Computed values

## migration of the S atom deeper into tetragonal MoSi2 at its Si-terminated (112) surface, S coverage 1.2 atoms/nm², from the most stable surface site to the most stable subsurface site up to 2.15 Å deep
BEEF-vdW on rescaled rev-vdW-DF2 geometries results
remark: not checked against measurements; the saddle leads to a state with a displaced host atom
overall barrier (without zero-point energy): 5.44 eV

## rutile TiO2 supercell (8 formula units) with 1 Ca substituting for Ti and 2 F for O, most stable ordering identified (P1), optimized at zero stress, undistorted rutile axes labeled so that a ≤ b
r²SCAN+rVV10 results
remark: not checked against measurements
lattice constant a: 4.645 Å
lattice constant b: 4.665 Å
lattice constant c: 3.027 Å
volume per formula unit: 32.79 Å³
largest deviation of a cell angle from 90°: 0.9 degrees

## α-cristobalite SiO2 cut along the (101) plane and hydroxylated to 4.9 Q³ Si–OH groups per nm², etch step (*O)3SiF + PF3(g) → (*O)2SiF2 + *OPF2 (PF3 breaking the Si-O back bond), in-plane cell area of 1.63 nm²
rev-vdW-DF2//r²SCAN+rVV10 results
remark: not checked against measurements
adsorption energy before reaction (negative if bound): -0.26 eV
reaction energy (from the separated reactants to the product): 0.62 eV

## monoclinic indium gallium zinc oxide (P2/m), substitutional manganese impurity at the gallium site, ordered cation arrangement, net magnetization 4 μB (q = 0), 5 μB (q = -1)
r2SCAN results
remark: one charge would lose its carrier to a band; this method missed its lab check
transition level above valence band (0/-1): 2.33 eV
transition level below conduction band (0/-1): -0.54 eV

## Sn(NMe2)4 adsorbed on bare Si(100), with buckled dimers (p(2×2)), coverage 0.85 per nm², intact
rev-vdW-DF2//r²SCAN+rVV10 results
remark: the same calculation in r2SCAN+rVV10 missed its lab check; at best metastable, as a reacted form is lower in r2SCAN+rVV10
adsorption energy (negative if bound): -1.89 eV

## zinc-blende gallium monoarsenide, interstitial magnesium, defect charge +2, carrier-phonon scattering not included
r²SCAN + T-matrix and Boltzmann transport results
remark: this method missed its lab check on dopants that give free carriers; the defect's scattering is probably a little low
lattice thermal conductivity at 300 K (1e17 defects/cm³): 42.5 W/(m K)
lattice thermal conductivity at 300 K (1e18 defects/cm³): 42.3 W/(m K)
lattice thermal conductivity at 300 K (1e19 defects/cm³): 40.3 W/(m K)
lattice thermal conductivity at 300 K (1e20 defects/cm³): 30.1 W/(m K)
lattice thermal conductivity at 300 K (1e21 defects/cm³): 15.6 W/(m K)

## the gas-phase dissociative ionization e⁻ + ZrMeCl2 → ZrMeCl + Cl⁺ + 2 e⁻
CCSD(T)//ωB97X-D3(BJ) results
remark: not checked against measurements; a ground state's spin is unsure
thermochemical threshold energy at 0 K: 18.33 eV

## tetragonal ZrO2 (P42/nmc) whose cation sites are 6.25% Gd and 6.25% Ga and whose O sites are 3.12% vacant for charge compensation, zero pressure, one Zr28Gd2Ga2O62 SQS
r²SCAN+rVV10 results
remark: not checked against measurements
mean optical permittivity: 4.97

## ligand-exchange intermediate for NbF5(g) + AlI3(g) → NbF4I(g) + AlFI2(g), S = 0, new bonds formed and old bonds not yet broken
ωB97X-D3(BJ) results
Al-F distance (bond that the reaction forms): 1.79 Å
Al-F Mayer bond order (bond that the reaction forms): 0.63

## amorphous InGaZnO_x (In/Ga/Zn molar ratio 3/1/2), O atom (neighbours Zn at 1.96 Å (which has 4 O), In at 2.07 Å (5 O), In at 2.34 Å (6 O)), quenched structure 3, no defects, broadening of 1 eV, energy axis shifted so the ZnO peak matches experiment
LAK with a full core hole on r²SCAN geometries results
remark: such values missed their lab check; a learned potential made the glass
onset of the O K-edge absorption (where the cross-section reaches 0.25 Mb): 530.71 eV
centroid of the O K-edge absorption (over 528 to 548 eV): 538.02 eV
peak energy of the O K-edge absorption (1st of 3 peaks): 532.8 eV
peak energy of the O K-edge absorption (2nd of 3 peaks): 536.3 eV
peak energy of the O K-edge absorption (3rd of 3 peaks): 543.1 eV

## reaction cyclo[C(CH2CH3)CH2CH2CHCH]* → EtCpH* + H* on Ni/Si-terminated NiSi(111), EtCpH: 1-ethylcyclopentadiene
harmonic transition-state theory on RPBE//rev-vdW-DF2 results
log10 of the forward rate constant in s⁻¹ (200 °C): -0.7
log10 of the forward rate constant in s⁻¹ (300 °C): 1.7
log10 of the forward rate constant in s⁻¹ (400 °C): 3.4
log10 of the backward rate constant in s⁻¹ (300 °C, per site at unit coverages): 2.9

## rock-salt magnesium monoxide, substitutional nitrogen impurity at the oxygen site, net charge -1 e
PBEsol results
distance from N to Mg (the 6 nearest Mg): 2.06 Å
stretching force constant between N and Mg (the 6 nearest Mg): 4.4 eV/Å²

## aqueous cleavage of the Si-Si bond of SiH2(OH)-SiH2BH3⁻ (a cluster model of boron-doped silicon) by F⁻, associative pathway, 3 additional explicit waters, etchant concentration 1 mol/L
LC-ωPBE-D3(BJ)/SMD//B3LYP-D4 results
remark: this method missed its lab check; continuum solvation is poor at so high a charge
Gibbs energy of the reactant complex relative to the separated reactants (25 °C): 34.6 kJ/mol
Gibbs energy of the first transition state relative to the separated reactants (Si-F forms, 25 °C): 79.9 kJ/mol
Gibbs energy of the intermediate relative to the separated reactants (adduct, 25 °C): 59.7 kJ/mol
Gibbs energy of the second transition state relative to the separated reactants (Si-Si breaks and 2 H transfers, 25 °C): 147.4 kJ/mol
Gibbs energy of the product complex relative to the separated reactants (25 °C): -46.3 kJ/mol

## pristine α-Al2O3(0001), Si atom (in I3Si; bonded to 3 I, and to O of the surface) of reacted SiI4 (split into I3Si (on Al and O) and I (on Al)), areal coverage of 0.73 per square nanometer
HSE06 ΔSCF on r²SCAN+rVV10 geometries results
remark: its lab check passed, but had no case like this; other products may be lower
core-level Si 2p3/2 binding energy (from the vacuum level of the adsorbate-free surface, calibrated to one measured line): 108.00 eV

## the reaction SiCl3OCH(CH3)2* → SiCl2OCH(CH3)2* + Cl* on Si-terminated C49-TiSi2(021) (axes a < c < b)
harmonic transition-state theory on r²SCAN+rVV10//rev-vdW-DF2 results
remark: the same calculation in rev-vdW-DF2 missed its lab check on barriers; the saddle is mainly another motion than the bond's breaking
log10 of the forward rate constant in s⁻¹ (200 °C): 4.4
log10 of the forward rate constant in s⁻¹ (300 °C): 5.7
log10 of the forward rate constant in s⁻¹ (400 °C): 6.7
log10 of the backward rate constant in s⁻¹ (300 °C, per site at unit coverages): -4.1
log10 of the reaction probability per collision from the gas (300 °C): -6.9

## Zn0.67Mg0.33O (wurtzite), Zr content 4.17% of cation sites, compensating cation vacancies 4.17% of cation sites, zero pressure, one Zn28Mg16Zr2O48 SQS
LDA results
remark: not checked against measurements
static permittivity perpendicular to c (at fixed strain): 7.57
static permittivity along c (at fixed strain): 11.35

## Zr at the Σ11 (332)[1-10] symmetric tilt grain boundary in bcc Mo, area per solute atom of 0.93 nm²
r2SCAN results
remark: not checked against measurements
free-surface segregation energy from a substitutional site in bulk Mo (negative if bound) (solute at its most stable site on either fracture surface): -1.23 eV

## amorphous Ir35Si65, melt-quenched
r²SCAN on PBEsol geometries results
remark: a learned potential made the glass
rough share of the projected density of states at the Fermi level (on Ir): 70 %
rough share of the projected density of states at the Fermi level (on Si): 30 %

## hydroxylated bixbyite In2O3(111), OH_br density = 3.4 nm⁻² (br = bridging), reaction OH* + MeSO3H → O3SMe* + H2O (surface group's replacement), surface supercell of 1.78 nm²
rev-vdW-DF2//r²SCAN+rVV10 results
remark: not checked against measurements; the product isn't quite the equation's
reaction energy (from the separated reactants to the separated products): -1.18 eV
reaction energy (from the separated reactants to the adsorbed products, before desorption): -2.08 eV
desorption energy of the gaseous product: 0.90 eV

## pair of neutral W atoms in vacuum, ΔE = E_pair − ΣE_atom, lowest electronic state identified
scalar-relativistic r²SCAN results
remark: not checked against measurements
interaction energy (0.45 Å apart): 7239.5 eV
interaction energy (0.5 Å apart): 5085.8 eV
interaction energy (0.6 Å apart): 2571.2 eV
interaction energy (0.7 Å apart): 1382.1 eV
interaction energy (0.8 Å apart): 777.8 eV
interaction energy (0.9 Å apart): 448.5 eV

## polar orthorhombic HfO2 (space group 29) with cation-site Mg at 6.25% and compensating O vacancies on 3.12% of the O sublattice, zero pressure, one Hf30Mg2O62 SQS
PBEsol results
remark: not checked against measurements
lattice constant a: 5.203 Å
lattice constant b: 5.023 Å
lattice constant c: 5.058 Å

## the reaction CH2CH2I* + O* → CH2ICH* + OH* on Ru(0001)
harmonic transition-state theory on r²SCAN+rVV10//rev-vdW-DF2 results
remark: the same calculation in rev-vdW-DF2 missed its lab check on barriers; only an estimate, as no saddle converged; a reactant or product has no intact minimum
log10 of the backward rate constant in s⁻¹ (300 °C, per site at unit coverages): 8.8

## conversion of the ring species cyclo[C(CF3)CHC(CF3)OSiHO]* to cyclo[C(CF3)CHC(CF3)OSiO]* with release of H* onto Ir(211)
r²SCAN+rVV10//rev-vdW-DF2 results
remark: not checked against measurements
reaction energy (each species adsorbed separately): -0.87 eV

## gas-phase reaction AlHBr2 → AlHBr + Br
RPBE//PBE0-D3(BJ) results
remark: not checked against measurements
reaction enthalpy at 298 K: 381.2 kJ/mol